Within harmonic transition-state theory on optB88-vdW//rev-vdW-DF2, the reaction TiCp(NH)Cl2* → TiCpNCl2* + H* on N/Ti-terminated TiN(100) (remark: the same calculation in rev-vdW-DF2 missed its lab check on barriers) is found to have a log10 k_fwd (s⁻¹) at 200 °C of 2.4, a log10 k_fwd (s⁻¹) at 300 °C of 4.3, a log10 k_fwd (s⁻¹) at 400 °C of 5.5 and a log10 of the reverse rate constant in s⁻¹ at 300 °C, per site at unit coverages of 7.5.

A Zr atom (in a molecule with no bond to the surface; bonded to 4 N) of intact adsorbed Zr(NEtMe)4 on amorphous SiO2 surface at a coverage of 4.1 OH per nm² (coverage 0.69 per nm²) was studied in PBEsol ΔSCF on r2SCAN+rVV10 geometries (remark: its lab check passed, but had no case like this; one small patch, and a learned potential made the glass; the surface is metastable, as it has a lower form; its calibration, in a metal, may not carry over; at best metastable, as a reacted form is lower; less sure for a transition metal in a compound), where its binding energy Eb of the zirconium 3d5/2 level with respect to the vacuum level of the surface without adsorbates (calibrated to one measured line) equals 185.69 eV.

(Zn, Hf)-codoped w-AlN with Zn on 16.7% and Hf on 16.7% of cation sites (stress-free, one quasi-random Al32Zn8Hf8N48 cell) was studied in HSE06 (remark: not checked against measurements), where its unit-cell parameter a equals 3.221 Å and its c-axis lattice parameter equals 5.054 Å.

Within r2SCAN+rVV10, the reaction Si-F + H2O → Si-OH + HF of one molecule with one Si-F bond in FSG (SiOF) with 7 at.% F (modeled as Si36F8O68) (at one 1.58 Å bond picked for a low product, with the attacked Si bonded to 1 F and 3 O, and the leaving F to 1 Si) (remark: the glass is a bond-switching model) is found to have a change in zero-point energy on forming the prereaction complex from the gas-phase molecule and the empty glass of 0.05 eV, a zero-point energy correction to the transition-state energy relative to the free gas and the empty glass of 0.01 eV and a ZPE correction to the reaction energy (relative to the free gas and the empty glass, by-product removed to the gas phase) of -0.02 eV.

gaseous SiH2(vinyl) (name: dihydrido(vinyl)silicon) was studied in binary-encounter-Bethe (BEB) theory on Hartree-Fock orbitals with an ωB97M-V threshold (remark: not checked against measurements), where its total electron impact ionisation cross-section at 50 eV equals 8.82 Å², its total electron impact ionisation cross-section at 70 eV equals 9.02 Å², its total electron impact ionisation cross-section at 100 eV equals 8.52 Å², its total electron impact ionisation cross-section at 200 eV equals 6.46 Å², its total electron impact ionisation cross-section at 500 eV equals 3.66 Å² and its total electron impact ionisation cross-section at 1000 eV equals 2.19 Å².

A Zn atom (bonded to 5 O; 3.72 Å from the defect) at an O vacancy holding two H (charge 0; as two H on metals; the missing O was bonded to 2 Ga and 1 Zn; nearest metals Zn at 1.9 Å, Ga at 1.9 Å, Ga at 2.1 Å, Ga at 3.0 Å and Ga at 3.1 Å) in non-crystalline In–Ga–Zn oxide with [In]:[Ga]:[Zn] = 1:1:4 was studied in LAK on r2SCAN geometries (remark: such values missed their lab check; a learned potential made the glass; includes a lasting rearrangement of the glass), where its C_Q (e²qQ/h) of ⁶⁷Zn equals -26.8 MHz.

star-C4 adsorbed on Si-terminated MnP-type RhSi(011) (axes b < a < c) (star-C4: three bare carbon atoms around a fourth) was studied in RPBE//rev-vdW-DF2 (remark: the same calculation in rev-vdW-DF2 missed its lab check), where its E_form using CH4 gas and H2 gas as references equals 10.93 eV.

the gas-phase reaction Al(CH3CH(CH2)CH3)Cl2 → Al(CH3CH(CH2)CH3)Cl + Cl was studied in a collision-limit estimate on PBE0-D3(BJ) with Lindemann falloff (remark: not checked against measurements), where its log k upper limit (base 10, k in s⁻¹) at 300 °C and 100 Pa N2 equals -27.3.

The oxygen-carbon pair (O_i–C_Si) in 4H-silicon carbide (4H polytype, charge 0, C1 symmetry, local vibrational mode: the 3rd highest of 6, mostly of atoms other than the defect's O and C, in a phonon gap) was studied in RPBE at r2SCAN's lattice (remark: its lab check passed, but had no case like this), where its harmonic vibrational frequency equals 695 cm-1.

Within ωB97M-V//ωB97X-D3(BJ), the reactant complex of the gas-phase reaction MoH2Cp2 + Si(O)(OSiH3)2 → MoH(OSiH(OSiH3)2)Cp2 (singlet; second reactant: a molecular model of a silanone, which is an Si=O; surface modeled: silica) (remark: not checked against measurements) is found to have a ΔH(298 K) relative to separated reactants of -108.8 kJ/mol.

Within r2SCAN+rVV10, the reaction Mo(C6H6)2 → C12H11Mo* + H* (by C-H scission) at a full inhibitor layer of bis(dimethylamino)dimethylsilane (bound by SiMe2(NMe2)2 → SiC4H12N* + C2H6N*; 1.3 per nm²), less one molecule per cell, on bare W(110) slab (1.48 nm² cell) is found to have a Bader charge on the reacting W atom in the transition state of 0.33 e, a Bader charge on the reacting C atom in the transition state of -0.47 e and a Bader charge on the reacting H atom in the transition state of -0.18 e.

An O atom (bonded to 1 In, 1 Ga and 1 Zn; 3.29 Å from the defect) at an O vacancy holding two H (charge +2; as one H on metal and a hydroxyl; the missing O was bonded to 1 In, 1 Ga and 1 Zn; nearest metals In at 2.0 Å, Ga at 2.0 Å, Zn at 2.5 Å, Zn at 2.9 Å and Ga at 2.9 Å) in a-InGaZnO4 (cooling rate 3 K/ps) was studied in LAK on r2SCAN geometries (remark: such values missed their lab check; a learned potential made the glass; the sign means little, as η is near 1), where its oxygen-17 quadrupolar coupling C_Q equals 3.25 MHz.

the gas-phase dissociative ionization e⁻ + H2CS → HCS + H⁺ + 2 e⁻ was studied in PBE0-D3(BJ)//ωB97X-D3(BJ) (remark: not checked against measurements), where its thermochemical onset at 0 K equals 17.43 eV.

Within PBEsol on r2SCAN+rVV10 geometries, a free-standing (111) slab of polar orthorhombic (Pca21) ZrO2 with 5 cation layers (polar axis c, with 3 NH3 taken up on each face per 46 Å² cell) (remark: not checked against measurements; sensitive to the arrangement of H) is found to have a vacuum level offset ΔE_vac (positive polar face minus negative polar face) of -1.18 eV.

Within optB88-vdW//rev-vdW-DF2, the reaction SiF3CH3* → CH3* + SiF3* on Si-terminated C54-TiSi2(111) (remark: the same calculation in rev-vdW-DF2 missed its lab check) is found to have an Ea from the adsorbed reactant of 1.65 eV and an ETS − E(gas-phase reactant) of 1.29 eV.

Within detailed balance with unit sticking on r2SCAN+rVV10//rev-vdW-DF2, CH3CHO adsorbed on Al-terminated RuAl(100) (remark: the same calculation in rev-vdW-DF2 missed its lab check on binding energies) is found to have a log10 of the desorption rate constant in s⁻¹ at 200 °C of 1.2, a log10 of the desorption rate constant in s⁻¹ at 300 °C of 4.0 and a log10 of the desorption rate constant in s⁻¹ at 400 °C of 6.0.

Within PBE0-D3(BJ)//ωB97X-D3(BJ), the electron-induced heterolytic cleavage InFBr2 → InBr2⁺ + F⁻ in the gas phase (remark: not checked against measurements) is found to have a thermochemical onset at 0 K of 8.89 eV.

Within PBEsol on r2SCAN geometries, interstitial tin diffusion in nickel monosilicide (NiSi) (Pnma) (axes b < a < c) (remark: not checked against measurements) is found to have an activation energy for migration in the [010] direction of 1.63 eV, a migration energy for three-dimensional diffusion of 2.23 eV and a highest saddle-point energy along the Sn diffusion path relative to bulk Sn of 5.85 eV.

Within CCSD(T)//ωB97X-D3(BJ), the gas-phase dissociative electron attachment e⁻ + GeHCl2 → GeHCl + Cl⁻ (remark: not checked against measurements) is found to have a thermochemical onset at 0 K of -1.00 eV.

Within r2SCAN+rVV10, the reaction SiHCl3(g) + H* → SiHCl2* + HCl(g) (exchange with a surface group; the two bonds swap partners) at a surface Si atom at a step's edge on H-covered Si(001)-2×1 with unrebonded SB steps (4.73 nm² cell) (remark: not checked against measurements) is found to have a precursor-state adsorption energy before reaction (negative = bound) of -0.31 eV, a reaction energy ΔE, separated reactants → separated products of 0.87 eV, an energy of reaction from isolated reactants to adsorbed products, before any product desorbs of 0.66 eV and a desorption energy of the gas-phase product of 0.21 eV.

Within r2SCAN, rhenium on a lattice site (Re_Ag) in silver (Ag) (Fm-3m) (remark: it's magnetic in only some functionals) is found to have a defect relaxation volume (216-site supercell) of -1.6 Å^3, a d_min(defect–Ag) of 2.88 Å, a net atomic charge of the Re defect atom from Bader analysis of 0.19 e and a μ_Re of the defect atom (local, > 0 if aligned with the cell moment) of 2.15 μ_B.

Ti-doped monoclinic Hf0.5Zr0.5O2 (P21/c) with 12.5% of cation sites substituted (clamped to the polar phase's (001) plane at 0% biaxial strain, in its own lowest orientation, one quasi-random Hf14Zr14Ti4O64 cell) was studied in HSE06 on r2SCAN+rVV10 geometries (remark: not checked against measurements), where its calculated Eg (counting any defect levels) equals 4.7 eV.

interstitial oxygen in amorphous indium gallium oxide (In:Ga = 1:5) (at a site where it rests at charge 0 as a peroxide ion, with O bonded to Ga at 1.93 Å, Ga at 2.01 Å, and O bonded to Ga at 1.94 Å, Ga at 2.18 Å) was studied in r2SCAN (remark: a learned potential made the glass; not checked against measurements, and a related check on crystals missed; a single hole may be bound too weakly; one site in one model), where its E_CBM - E(0/1-) equals 0.89 eV, its E_CBM - E(1-/2-) equals 1.61 eV, its E(0/1-) - E_VBM equals 1.17 eV and its E(1-/2-) - E_VBM equals 0.46 eV.

Ir on Hf's site in monoclinic HfO2 (P21/c) (net spin 3 μB at charge +2 and 2 μB at charge +1, in a metastable form at charge +1) was studied in r2SCAN (remark: the spin is unsure; this method missed its lab check), where its E(2+/1+) - E_VBM equals 0.44 eV and its E_CBM - E(2+/1+) equals 4.15 eV.